At the r2SCAN+rVV10//rev-vdW-DF2 level, the reaction Rh(EtCp)(cod)* + O* → Rh(EtCp)* + cyclo[CH(O)CH2CH2CHCHCH2CH2CH]* on Rh(211) precovered with 7.9 O per nm² (1.78 nm² cell, cod: 1,5-cyclooctadiene) (remark: the same calculation in rev-vdW-DF2 missed its lab check on clean surfaces' barriers; the barrier may be too high, as the path starts above the reactants' lowest state; the layer rearranges into a higher form than its reference, and a lower one may exist; the clean surface was searched harder than the layer; only an estimate, as no saddle converged; the slab's lower magnetic state isn't used; it binds differently on the clean surface; the clean surface's cell may differ in width; the clean surface's value is doubtful) shows a change in transition-state energy from the clean surface, with both energies relative to the gas of 3.27 eV. According to r²SCAN, a Ga atom (bonded to 4 O; 3.50 Å from the defect) at interstitial H (charge -1; as H on metal; nearest metals Ga at 1.6 Å, Ga at 2.7 Å, Zn at 2.7 Å, Zn at 3.0 Å and Zn at 3.3 Å) in amorphous 1:2:1 indium-gallium-zinc oxide (remark: such values missed their lab check; a learned potential made the glass; usually not the lowest form at this charge) has a NQCC C_Q for Ga-71 of -21.4 MHz and an EFG asymmetry parameter η of 0.83. According to GGA-PBEsol, polar o-HfO2 (Pca21) with 12.5% Y on the cation sublattice in adjacent-site clusters and 3.12% compensating vacancies on the O sublattice (Hf28Y4O62 simulation cell under stress-free conditions, homogeneous 180° switching with the roles of the ferroelectric and spacer layers reversed) (remark: the same calculation in r2SCAN+rVV10 missed its lab check; real films switch at far lower fields) has a forward intrinsic coercive field (maximum-slope estimate from the switching path) of 9.9 MV/cm and an ideal coercive field from the steepest point of the switching energy profile, backward of 3.6 MV/cm. According to ωB97M-V/SMD//B3LYP-D4, the Si-C bond-breaking step in the aqueous etch of Si(OH)F2-CH3 (low-k organosilicate glass cluster model) by two HF (explicit solvation by 3 extra waters, 1 molar etchant in preassociated form, associative channel) (remark: this method missed its lab check; B3LYP-D4 and ωB97M-V disagree, so the saddle may be misplaced) has a largest free energy barrier at 25 °C measured from the reactants or any preceding minimum of 136.9 kJ mol⁻¹ and a log10 of the Eyring rate constant per bond (s⁻¹) at 25 °C and 1 M preassociated etchant of -11.2. At the PBE0-D3(BJ)//ωB97X-D3(BJ) level, the gas-phase ion-pair formation e⁻ + TeCl(NHtBu) → TeCl⁻ + NHtBu⁺ (rearranged) + e⁻ (remark: not checked against measurements) shows a thermodynamic threshold energy at 0 K of 4.90 eV. At the r2SCAN on r2SCAN+rVV10 geometries level, one Ne atom in amorphous TiSi2O6 (at one cell's bottleneck, in a ring of 1 Ti, 7 Si and 8 O atoms, centred 1.75 Å from the nearest atom of the undisturbed glass, closest contact Ne to O 2.46 Å) (remark: not checked against measurements; a learned potential made the glass) shows an Ea for permeation (highest transition state on the easiest route through the glass vs. the free gas) of 0.42 eV and a migration energy Em (deepest site to the peak of the lowest-barrier path across the glass) of 0.48 eV. According to r2SCAN+rVV10, a shorted capacitor of polar (Pca21) Hf0.5Zr0.5O2 (001) on Ti-ended TiN(111) and under Al(111) (8 cation planes thick, ordered alloy, rock-salt TiN and fcc Al strained to fit the film, abrupt single-domain model, polarization counted from cubic fluorite, polarized toward the top interface, at the interface that the polarization points toward) (remark: not checked against measurements; the top electrode is strained by up to 6.9%; an electrode reconstructed) has a height of the first electrode layer above the film's outermost cations of 2.41 Å, a rumpling of the electrode's first atomic plane of 0.27 Å, an electrode Bader charge (half nearest the interface) of 1.44 e/nm², a ⟨q_Bader⟩ of the film's outermost O atoms of -1.47 e and a z(outermost O) − z(outermost cations) in the film (z pointing outward) of 0.44 Å. At the harmonic transition-state theory on rev-vdW-DF2 level, the reaction RhCl(CO)2* → RhCl(CO)* + CO* on Si-terminated MnP-type RhSi(011) (axes b < a < c) precovered with 7.6 Cl per nm² (lateral cell area: 1.58 nm²) (remark: this method missed its lab check on clean surfaces' barriers; the layer rearranges into a higher form than its reference, and a lower one may exist; an adsorbed state may be short-lived; may be too fast, as any rise to the separated fragments isn't counted) shows a log10(kf/s⁻¹) at 200 °C of 6.6, a log10(kf/s⁻¹) at 300 °C of 7.8 and a log10(kf/s⁻¹) at 400 °C of 8.6. At the r²SCAN level, polar orthorhombic (Pca21) HfO2 with Nd on 6.25% of the cation sites and compensating vacancies on 1.56% of the O sites (clamped to the polar phase's (111) plane at -2% biaxial strain, in its own lowest orientation, one quasi-random Hf30Nd2O63 cell) (remark: not checked against measurements) shows a pseudocubic short-axis length of 5.041 Å, an intermediate pseudocubic lattice constant of 5.078 Å and a longest pseudocubic lattice parameter of 5.229 Å. At the HSE06 ΔSCF on r2SCAN geometries level, Al on Si's site next to Si on Hf's site in HfSiO4 (I41/amd) (charge -1, atom: Al with 4 O at 1.74 to 1.78 Å, part of the defect) (remark: such values missed their lab check, which had only other elements) shows an Al 2p core-level shift with respect to Al_Si in the -1 charge state of 0.70 eV. At the HSE06 on r2SCAN geometries level, ZnSe (space group F-43m) doped with N to 1.4×10²¹ cm⁻³ (6.25% substitution of Se) (neutral dopants in a periodic supercell, undoped r2SCAN lattice parameters, without SOC) (remark: not checked against measurements) shows a relative band velocity at EF (doped/undoped, with the dopant-array band-folding correction) of 0.95, an unfolded-band spectral weight at kF of 93 %, a fraction of the band's weight on nitrogen at the Fermi surface of 4.2 % and a pre-doping band weight on the replaced atom at EF of 5.0 %. At the GGA-PBEsol level, germanium atoms randomly occupying aluminum lattice sites in RuAl (ruthenium aluminide) (Pm-3m) (50% of Al sites, equivalent to 25.0 per 100 total lattice sites) shows a density of states at the Fermi level of 0.53 states/(eV atom).